Simulation summary

clean vicinal Si(001)-2×1 with rebonded SB steps, reaction Si3H8(g) → SiH(SiH3)2* + H* (dissociative adsorption) at two neighbouring rebonded atoms at a step's foot (bare Si and bare Si), 4.73 nm² surface cell / r2SCAN+rVV10 (remark: not checked against measurements; other bonds change too; the steps were kept buckled, though a level form with spins is lower in some methods) / E_ads of the unreacted molecule (negative = bound) -0.86 eV
α-quartz SiO₂(0001) with 9.7 Q2 silanols (OH groups) per nm², etch step (*O)2SiF(OH) + HF(g) → (*O)SiF2(OH) + *OH (HF breaking the Si-O back bond), 1.44 nm² surface cell / HSE06-D3(BJ)//r2SCAN+rVV10 (remark: not checked against measurements) / adsorption energy E_ads prior to reaction, with negative values for exothermic adsorption -0.52 eV / ΔE_rxn (separated reactants → product) 0.03 eV / minimum ΔE_rxn over the sites sampled (separated reactants → product) -0.22 eV